Task: estimate the PBEsol result for the (11-20) surface of hexagonal TaSnS2 (P6_3/mmc) (4.9 Å thick layer).
Answer: electron work function 4.47 eV

Q: What does LDA give for the (11-20) surface of rhombohedral CdSnPAs (R3m) (6.4 Å thick layer)?
A: The electron work function is 5.19 eV.

Q: What does PBEsol give for the (100) surface of tetragonal YMnSi (P4/nmm) (3.9 Å thick layer)?
A: The electron work function is 3.31 eV.

Task: estimate the LDA result for the (010) surface of orthorhombic ordered W0.5Mo0.5Ge0.5Si1.5 (Amm2) (6.8 Å thick layer).
Answer: electron work function 4.55 eV

Q: What does revPBE give for the (111) surface of face-centered cubic cobalt (12.2 Å thick layer)?
A: The electron work function is 4.89 eV.
When Co (fcc, Fm-3m) is measured, the work function is 5 eV.

Q: What does r2SCAN give for the (010) surface of monoclinic Nb4CN (P2_1/m) (6.2 Å thick layer)?
A: The electron work function is 3.43 eV.

Q: What does LDA give for a (100) film of WNb (about 10 Å thick, with Re for the outermost Nb)?
A: The electron work function is 4.49 eV.

Task: estimate the PBE result for the (10-10) surface of HfZrC2 (R-3m) (5.7 Å film).
Answer: electron work function 4.01 eV